Calculations on MgInAlTe₄ (space group I4̄, #82) with r2SCAN meta-GGA yield a density ρ of 4.67 g/cc, a signed distance to the hull of all other phases (positive above) of -1 meV atom⁻¹ and an energy of cohesion of 3.08 eV atom⁻¹.
With r2SCAN meta-GGA, we obtain for Al5As3S3 (space group Pmm2) a density ρ of 3.01 g/cc, a signed distance to the hull of all other phases (positive above) of 25 meV atom⁻¹ and an energy of cohesion of 4.10 eV atom⁻¹.
Calculations on Cs₃LiPb₄ (space group Cmcm, #63) with r2SCAN meta-GGA yield a density ρ of 5.94 g/cc, a signed distance to the hull of all other phases (positive above) of -19 meV atom⁻¹ and an energy of cohesion of 2.27 eV atom⁻¹.
With r2SCAN+U, we obtain for PtCrO₄ (space group I4₁md, #109) a density ρ of 8.41 g/cc, a signed distance to the hull of all other phases (positive above) of -14 meV atom⁻¹ and a DOS at EF of 0.33 per eV per atom.
With r2SCAN meta-GGA, we obtain for SrPd₂Zn₃ (space group P6/mmm, #191) a density ρ of 7.50 g/cc, an energy of cohesion of 2.96 eV atom⁻¹ and a DOS at EF of 0.419 per eV per atom.
With r2SCAN+U+rVV10, we obtain for Cu₃(SeO₃)₂F₂ (space group C2/m, #12) a density ρ of 4.72 g/cc and a signed distance to the hull of all other phases (positive above) of 68 meV atom⁻¹.
Calculations on Mn₂CoGe (space group Imm2, #44) with r2SCAN meta-GGA yield a density ρ of 7.65 g/cc, a signed distance to the hull of all other phases (positive above) of 92 meV atom⁻¹, an energy of cohesion of 3.90 eV atom⁻¹ and a DOS at EF of 0.56 per eV per atom.
Calculations on Na₂MgMnO₄ (space group P2/c, #13) with r2SCAN+U yield a density ρ of 3.88 g/cc and a signed distance to the hull of all other phases (positive above) of -28 meV atom⁻¹.
Calculations on Sr₂Fe₂Si₂C (space group C2/m, #12) with r2SCAN meta-GGA yield a density ρ of 4.48 g/cc, a signed distance to the hull of all other phases (positive above) of 106 meV atom⁻¹, an energy of cohesion of 4.49 eV atom⁻¹ and a DOS at EF of 0.52 per eV per atom.
With r2SCAN meta-GGA, we obtain for CeY₄S₇ (space group Cm, #8) a density ρ of 4.25 g/cc, a signed distance to the hull of all other phases (positive above) of -6 meV atom⁻¹, an energy of cohesion of 5.84 eV atom⁻¹ and a DOS at EF of 0.21 per eV per atom.
With r2SCAN meta-GGA, we obtain for SrPd₃Si (space group P4/nmm, #129) a density ρ of 7.64 g/cc, a signed distance to the hull of all other phases (positive above) of 50 meV atom⁻¹, an energy of cohesion of 4.48 eV atom⁻¹ and a DOS at EF of 0.33 per eV per atom.
Calculations on MoP₄ (space group C2/c, #15) with r2SCAN meta-GGA yield a density ρ of 4.48 g/cc, an energy of cohesion of 4.23 eV atom⁻¹ and a DOS at EF of 0.06 per eV per atom.